The reaction O-H* + Ir(acac)3 → O-Ir(acac)2* + Hacac (first ligand exchange) on monoclinic HfO₂(1̄11) ALD starting surface with 2.3 terminal hydroxyls and 2.3 bridging hydroxyls (OH) per nm² (1.31 nm² cell) was studied in HSE06-D3(BJ)//r²SCAN+rVV10 (remark: not checked against measurements; a structure isn't fully relaxed; that state lies past the path's highest saddle), where its energy of adsorption before reaction, with negative values for bound states equals -2.46 eV.
Within rev-vdW-DF2//r²SCAN+rVV10, the reaction Al(CH3)3(g) + H* → Al(CH3)2* + CH4(g) (exchange with a surface group; the two bonds swap partners) at a surface Si atom at a step's edge on 4H-SiC(0001̄) with bilayer steps and an adsorbed H layer (2.62 nm² cell) (remark: not checked against measurements) is found to have an energy of adsorption before reaction, with negative values for bound states of -0.68 eV, a reaction energy from separated reactants to separated products of -0.19 eV, a reaction energy ΔE, separated reactants → adsorbed products (before desorption) of -0.32 eV and a desorption energy of the gaseous product of 0.13 eV.
The reaction Si-H* + SiHCl3 → Si-Cl* + SiH2Cl2 (ligand's swap with surface hydrogen) on Si(100)-(2×1) with a monolayer of hydrogen (one H on every dimerized Si) (1.18 nm² cell) was studied in RPBE//r²SCAN+rVV10 (remark: not checked against measurements), where its energy change on reactant adsorption (adsorbed minus separated) equals 0.25 eV, its reaction energy from separated reactants to separated products equals 0.06 eV, its ΔE (separated reactants → adsorbed products, before desorption) equals 0.26 eV and its desorption energy of the gas-phase product equals -0.20 eV.
Within HSE06-D3(BJ)//r²SCAN+rVV10, the etch step (*NH)(*O)SiF2 + HF(g) → (*O)SiF3···*NH2 (HF adding across the Si-N back bond; once the site has reacted with 1 HF) on a-Si₂N₂O with coverages of 1.7 nm⁻² for NH₂, 3.4 nm⁻² for OH and 3.4 nm⁻² for NH (at the Si that starts bonded to F at 1.58, F at 1.60, O at 1.62 and N at 1.68 Å, 1.18 nm² cell) (remark: not checked against measurements; one patch of a glass that a learned potential made; one site of one small amorphous model; the surface is metastable, as it has a lower form) is found to have an energy change on adsorption of the intact reactant (negative if bound) of -0.73 eV and a ΔE_rxn (separated reactants → product, best site found) of -0.41 eV.